| Formula | System | Functional | Remark | Distance from the added O to the nearest Zr after relaxation [angstrom] | Distance from the added O to the nearest O (after relaxation) [Å] | Distance from the added O to the nearest Hf after relaxation [angstrom] |
|---|---|---|---|---|---|---|
| a shorted capacitor of polar (Pca21) Hf0.5Zr0.5O2 (001) between Mo(110) electrodes | 8 cation planes thick, ordered alloy, bcc Mo strained to fit the film, abrupt single-domain model, polarization counted from cubic fluorite, polarized from bottom to top, with one added O atom between cation planes 7 and 8 from the bottom, one per 79 Å², neutral cell | r2SCAN+rVV10 | not checked against measurements; the defect may be spread over several sites | 2.22 | 2.42 | 2.08 |